Simulation summary

| crystal | space group | theory | remark | result |
|---|---|---|---|---|
| Cu2LiSe2 | P-3m1 | r2SCAN | - | formation energy -0.55 eV per atom |
| Cu2Nd2O5 | Pbam | r2SCAN | - | shear modulus 62.0 GPa; Young's modulus 163 GPa; Poisson ratio 0.31; density 7.65 g/cm³; hydrostatic bulk modulus 142 GPa; universal anisotropy index 1.3 |
| Cs2KMoF6 | Fm-3m | r²SCAN+U | - | electron effective mass 0.47 electron masses |
| UCeBa2O6 | C2/m | r²SCAN+U | - | electron mass (along b) 2.3 m_e; electron mass (at 12° from a) 2.4 m_e; electron mass (at 12° from the normal to the ab plane) 3.0 m_e |
| AuPd6Te | Fm-3m | r2SCAN | - | volume 16.0 Å³ per atom |
| MnTi3N | Cmcm | r2SCAN | - | volume 13.7 Å³ per atom |
| AlBa2SiP | P21/m | r²SCAN+rVV10 shifted to the HSE06 gap | - | refractive index at long wavelengths 3.55; electronic permittivity 12.6; refractive index at 589 nm 3.50; birefringence at long wavelengths 0.781; birefringence at 589 nm 0.815; onset of direct absorption at 1 per μm 0.90 eV |
| Sr6ZnIr2O12 | C2/m | r2SCAN | - | shear modulus 63.5 GPa; Young's modulus 163 GPa; Poisson ratio 0.28; density 6.63 g/cm³; hydrostatic bulk modulus 126 GPa; universal anisotropy index 0.10 |
| Y2PmK3Te6 | C2/m | HSE06 | 4f levels left out | computed band gap 1.93 eV |
| Al5Ca | P6/mmm | r2SCAN | - | electrons per atom (filled shells, Al 3p) 2.3; band centre from the Fermi level (filled shells, Al 3p) -3.70 eV |
| struvite-type NH4NiPO4·6H2O | - | r²SCAN+U+rVV10 shifted to the HSE06 gap | - | onset of direct absorption at 1 per μm 6.48 eV; computed onset above band gap 0.29 eV; onset of direct absorption at 10 per μm 7.96 eV; direct absorption at 589 nm 0.00 per μm; efficiency of an ideal solar cell 0.5 μm thick by direct absorption 0.0 % |
| PtBa2O4 | I41/acd | r2SCAN | - | energy above hull 42 meV/atom; cohesive energy 5.05 eV/atom; density 8.06 g/cm³; formation energy with spin-orbit coupling -2.052 eV/atom |
| HfLa3Cs3S8 | R-3m | r²SCAN+rVV10 | - | nearest neighbours (Hf–S) 2.60 Å; nearest neighbours (La–S) 2.86 Å; nearest neighbours (Cs–S) 3.48 Å |
| Ti8Sr5Ba3O24 | P4/mmm | r²SCAN + spin-orbit coupling | - | r2SCAN gap with the coupling 2.21 eV |
| Sn5Co3Sb | P2/m | r2SCAN | - | electrons per atom (filled shells, Sb 5s) 1.7; band centre from the Fermi level (filled shells, Sb 5s) -9.76 eV; electrons per atom (filled shells, Sb 5p) 3.2; band centre from the Fermi level (filled shells, Sb 5p) -3.51 eV |
| CdSrAsH | P63mc | r²SCAN + spin-orbit coupling | - | valence spin splitting 66 meV; conduction spin splitting 0.00 meV; conduction spin splitting coefficient α 0.15 eV Å |
| C8H16N2O4 | P21/c | r²SCAN + spin-orbit coupling | - | r2SCAN gap with the coupling 5.20 eV |
| CoCrS3 | P21/m | r2SCAN | - | quadrupole coupling size (Cr) 5.60 MHz; highest NQR line (Cr) 2.81 MHz |
| Ni3CuO6 | Cmmm | r²SCAN+U | - | states at the Fermi level per eV per atom of its element (Cu 3d) 0.13; states at the Fermi level per eV per atom of its element (Ni 3d) 0.15; states at the Fermi level per eV per atom of its element (O 2p) 0.096 |
| IrRuScSi2 | I-4m2 | r2SCAN | - | elastic constant (C11) 319 GPa; elastic constant (C12) 148 GPa; elastic constant (C13) 113 GPa; elastic constant (C33) 313 GPa; elastic constant (C44) 73.6 GPa; elastic constant (C66) 139 GPa |
| FeMnLi4O6 | C2 | r²SCAN+U | - | electron effective mass 5.80 electron masses |
| Pt4SiB | C2/m | r2SCAN | - | volume 14.2 Å³ per atom |
| FeSb2 | Pnnm | r2SCAN | - | magnetisation 0.076 T; spin polarisation at Fermi level 21 % |
| CuPbRb2F6 | I4/m | r2SCAN | - | magnetic moment 0.00 μB per atom |